Computed values

When the etch reaction ZnF2(s) + Hacac(g) → ZnF(acac)(g) + HF(g) of ZnF2(s) (space group P42/mnm) is calculated with rev-vdW-DF2//r²SCAN+rVV10 (remark: only r2SCAN+rVV10 has a lab check's verdict), the overall reaction energy per atom removed is 1.78 eV.
When the reaction Al(CH3)Cl* → Al(CH3)* + Cl* on Mo(111) is calculated with r²SCAN+rVV10//rev-vdW-DF2 (remark: this method puts whole depositions too far uphill), the reaction energy (each species adsorbed separately) is -0.26 eV.
We ran PBEsol + transition-state theory with r²SCAN vibrations on the Ni adatom on Ni/Si-terminated fluorite NiSi2(331) (ideal cut, lowest-energy termination) (remark: the same calculation in r2SCAN missed its lab check on pure metals' adatoms; which defect holds an off-stoichiometry is unsure; a lower path may exist; this ideal face wouldn't be stable in equilibrium) and found that its log10 of the surface mass-transport diffusivity δD in cm³/s at 100 °C (across [-110], stoichiometric crystal) is -53.6, its log10 of the surface mass-transport diffusivity δD in cm³/s at 300 °C (across [-110], stoichiometric crystal) is -37.6 and its log10 of the surface mass-transport diffusivity δD in cm³/s at 400 °C (across [-110], stoichiometric crystal) is -33.2.
When *SiCl2N(CH3)2 → *SiClN(CH3)2 + *Cl on Mo3Si(110) (Si-terminated) is calculated with optB88-vdW//rev-vdW-DF2 (remark: not checked against measurements), the reaction energy (each species adsorbed separately) is 0.06 eV.
We ran CCSD(T)//ωB97X-D3(BJ) on the gas-phase dissociative electron attachment e⁻ + W(O)H2 → WH2 + O⁻ (remark: not checked against measurements; some of this molecule's thresholds have a large triples correction) and found that its thermochemical threshold energy at 0 K is 6.28 eV.
We ran transition-state theory with Eckart tunneling on ωB97M-V//ωB97X-D3(BJ) on the gas-phase reaction Mo(MeCp)(CO)2(NO) + C6H5OH → Mo(OC6H5)(CO)2(NO) + MeCpH (second reactant: a molecular model of a phenolic hydroxyl; surface modeled: an oxidised carbon mask, or a resist; MeCpH: 1-methylcyclopentadiene) (remark: not checked against measurements) and found that its log10 of the rate constant in cm³ molecule⁻¹ s⁻¹ (100 °C, high-pressure limit) is -33.0, its log10 of the rate constant in cm³ molecule⁻¹ s⁻¹ (200 °C, high-pressure limit) is -29.4, its log10 of the rate constant in cm³ molecule⁻¹ s⁻¹ (300 °C, high-pressure limit) is -27.0 and its log10 of the rate constant in cm³ molecule⁻¹ s⁻¹ (400 °C, high-pressure limit) is -25.3.
We ran r2SCAN on an O atom (bonded to 1 In and 3 Zn; 3.78 Å from the defect) at an O vacancy (charge +2; the missing O was bonded to 2 In and 2 Zn; nearest metals Zn at 2.3 Å, In at 2.4 Å, Zn at 2.5 Å, In at 2.6 Å and Zn at 3.0 Å) in a-In–Ga–Zn–O with cation ratio In:Ga:Zn = 5:1:6 (remark: not checked against measurements; a learned potential made the glass; without the cell's charged background, about 0.2 eV higher per unit of positive charge; with the core hole its sign may differ) and found that its initial-state O 1s binding-energy shift (relative to its element's mean in the defect-free film) is 0.07 eV and its initial-state O 1s binding-energy shift (relative to the same atom without the defect) is 0.08 eV.
We ran HISS + transition-state theory with a kT/h prefactor on an unsaturated Si bond (backing atoms Ge, Ge, O) in the vicinity of the boundary between HfO2/SiO2 and Si0.75Ge0.25(001) constrained to the Si in-plane lattice parameter (0.4 Å into the Si0.75Ge0.25 from interface 4, the lower (001) face of Si0.75Ge0.25 against SiO2, total charge +1, reaction: Si-H + H on an anion → bare Si + H2) (remark: one path at one site in one model; the same calculation in HSE06 missed its lab check) and found that its log10 of the zero-point-corrected reverse rate per second (at 125 °C) is 4.8 and its log10 of the zero-point-corrected reverse rate per second (at 400 °C) is 8.4.
When the gas-phase dissociation InMe2(SiCl3)⁻ → InMe(SiCl3) + CH3⁻ is calculated with ωB97M-V//ωB97X-D3(BJ) (remark: not checked against measurements), the dissociation energy at 0 K is 3.95 eV.
We ran r2SCAN on nitrogen substituting for oxygen in amorphous indium gallium zinc oxide (In:Ga:Zn = 1:1:2) (charge +1, as N bonded to an O, with O bonded to Zn at 2.03 Å, In at 2.46 Å, and N bonded to Ga at 1.92 Å, Ga at 1.95 Å, Zn at 2.17 Å) (remark: a learned potential made the glass) and found that its O-N bond length is 1.536 Å, its highest harmonic wavenumber of the defect's atoms, with the host held is 726 cm-1, its Bader charge of that O is -0.87 e and its Bader charge of that N is -0.92 e.
When gaseous W(C2H4)(CO)5 is calculated with ωB97M-V//PBE0-D3(BJ), the ground-state spin multiplicity is 1.
When the aqueous cleavage of the Si-H bond of SiH(SiH3)2-H (a cluster model of silicon) by OH⁻ (3 further explicit waters, etchant at 1 mol/L, associative path) is calculated with ωB97M-V/C-PCM//B3LYP-D4 (remark: this method missed its lab check), the Gibbs energy of the reactant complex relative to the separated reactants (25 °C) is 36.9 kJ/mol, the Gibbs energy of the first transition state relative to the separated reactants (Si-O forms, 25 °C) is 38.6 kJ/mol, the Gibbs energy of the first intermediate relative to the separated reactants (adduct, 25 °C) is 27.2 kJ/mol, the Gibbs energy of the second transition state relative to the separated reactants (Si-H breaks, 25 °C) is 65.9 kJ/mol, the Gibbs energy of the second intermediate relative to the separated reactants (with the bond broken and a new group on the center, 25 °C) is 58.3 kJ/mol and the Gibbs energy of the product complex relative to the separated reactants (25 °C) is -59.0 kJ/mol.
We ran r²SCAN+rVV10 on Pca2₁ HfO2 with 6.25% Mg on cation sites, compensated by vacancies on 3.12% of O sites ((001) growth plane, 0% biaxial strain, disorder represented by a single quasi-random Hf30Mg2O62 supercell) (remark: not checked against measurements) and found that its lattice constant a is 5.204 Å, its lattice constant b is 5.024 Å and its lattice constant c is 5.059 Å.
When the initial uptake of RuO4 after the inhibitor acetylacetone (enol) (100 Pa; a layer with a one-molecule gap in each cell wherever it stays) on bare Ru(0001) versus amorphous SiO2 with 4.1 OH per nm² (precursor at 10 Pa) is calculated with transition-state theory on r²SCAN+rVV10 (no better than guessing on published processes) (remark: this method missed its lab check on sticking probabilities; first steps on ideal surfaces, not a film's selectivity; one patch of a glass that a learned potential made; the limits are for a further step that takes 1 s or no time; the slab has a lower form; this approach missed its lab check on selectivity; uptake on Ru(0001) may be too high), the lower limit of log10 of the uptake rate on Ru(0001) over that on SiO2 (150 °C) is 11.3, the lower limit of log10 of the uptake rate on Ru(0001) over that on SiO2 (250 °C) is 10.0, the lower limit of log10 of the uptake rate on Ru(0001) over that on SiO2 (350 °C) is 9.1, the upper limit of log10 of the uptake rate on Ru(0001) over that on SiO2 (150 °C) is 23.4, the upper limit of log10 of the uptake rate on Ru(0001) over that on SiO2 (250 °C) is 22.0 and the upper limit of log10 of the uptake rate on Ru(0001) over that on SiO2 (350 °C) is 21.1.
When a C atom (bonded to 3 H and Si; C-Si 1.86 Å; one of 5 alike) of intact adsorbed SiMe3(NHSiMe3) on Ir(111), with a quarter layer of O in fcc hollows (2×2) (coverage 0.98 per nm²) is calculated with r²SCAN ΔSCF on r²SCAN+rVV10 geometries (remark: its lab check passed, but had no case like this), the core-level C 1s binding energy (from the Fermi level, calibrated to one measured line) is 283.50 eV.
We ran HSE06-D3(BJ)//r²SCAN+rVV10 on the etch step (*N)2(*NH)Si(SH) + H2O(g) → (*N)2(*NH)Si(OH) + H2S(g) (H2O replacing SH) on β-phase Si3N4 (0001) surface functionalized with NH2 at 6.0 groups/nm² and NH at 6.0 groups/nm² (in-plane cell area of 1.50 nm²) and found that its lowest unoccupied level of the slab (after the step, with any gaseous product gone, relative to vacuum) is -0.69 eV.
When polar orthorhombic (Pca21) HfO2 with Y on 3.12% of the cation sites and Nb on 3.12% of the cation sites (stress-free, one quasi-random Hf30YNbO64 cell) is calculated with r²SCAN+rVV10, the mean static permittivity (at fixed strain) is 21.5, the static permittivity along the long axis a (at fixed strain) is 19.2, the static permittivity along b (at fixed strain) is 23.4 and the static permittivity along the polar axis c (at fixed strain) is 21.9.
When the ALD surface step Rh(CH3CH(CH2)CH3)* → Rh* + CH3CH(CH2)CH3* on the Al/Rh-terminated RhAl(110) slab is calculated with r²SCAN+rVV10//rev-vdW-DF2 (remark: the same calculation in rev-vdW-DF2 missed its lab check), the activation barrier from the adsorbed reactant is 0.91 eV.
We ran harmonic transition-state theory on RPBE//rev-vdW-DF2 on the reaction Co(iPr-dad)* → Co* + iPr-dad* on Si-terminated CoSi2(111) (iPr-dad: 1,4-diisopropyl-1,4-diazabutadiene) (remark: the saddle has no imaginary mode on a rigid slab; the surface itself rearranges; a much lower path may exist; DFT didn't follow the whole path) and found that its log10 of the forward rate constant in s⁻¹ (200 °C) is -1.0, its log10 of the forward rate constant in s⁻¹ (300 °C) is 1.4, its log10 of the forward rate constant in s⁻¹ (400 °C) is 3.1 and its log10 of the backward rate constant in s⁻¹ (300 °C, per site at unit coverages) is 4.2.
When the reaction O-H* + SiMe3(NMe2) → O-SiMe3* + HNMe2 (first ligand exchange) on hydroxylated α-Al2O3(0001), with 5.1 terminal OH and 5.1 bridging OH per nm² (surface supercell of 1.37 nm²) is calculated with transition-state theory on r²SCAN+rVV10 (remark: this method missed its lab check on barriers), the log10 of the rate constant of crossing the barrier in s⁻¹ (from the adsorbed state, 100 °C) is 2.9, the log10 of the rate constant of crossing the barrier in s⁻¹ (from the adsorbed state, 200 °C) is 4.9, the log10 of the rate constant of crossing the barrier in s⁻¹ (from the adsorbed state, 300 °C) is 6.3 and the log10 of the rate constant of crossing the barrier in s⁻¹ (from the adsorbed state, 400 °C) is 7.2.
We ran HSE06 on r²SCAN+rVV10 geometries on a slab model of the orthorhombic Pca21 HfO2 (001) surface (free-standing, 6 cation layers) (c as the polar axis, biaxial strain of -3%, no adsorbates, positive and negative faces defined by the unrelaxed slab's polarization) (remark: not checked against measurements) and found that its energy of the equally strained crystal that it was cut from relative to the bulk monoclinic (P21/c) phase without strain is 176.0 meV per cation.
When the surface reaction Ta(CH2)(CH3)_ads → Ta(CH3)_ads + CH2_ads on TaSi2(10-12), Si termination is calculated with RPBE//rev-vdW-DF2 (remark: this method puts whole depositions too far uphill; the surface itself rearranges), the reaction energy (each species adsorbed separately) is 0.09 eV.
We ran scalar-relativistic ωB97M-V on an isolated system of one neutral potassium atom and one neutral tin atom (head-on approach along the lowest potential curve found, at the stated c.m. energy) (remark: not checked against measurements) and found that its distance of closest approach (at 1 eV) is 2.325 Å, its distance of closest approach (at 3 eV) is 2.110 Å, its distance of closest approach (at 10 eV) is 1.762 Å, its distance of closest approach (at 30 eV) is 1.453 Å, its distance of closest approach (at 100 eV) is 1.123 Å and its distance of closest approach (at 300 eV) is 0.842 Å.
We ran ωB97X-D3(BJ) on gaseous Mo(CH2CHCH2)(SiH2Cl)CpCl(CO) and found that its dipole moment is 6.52 D.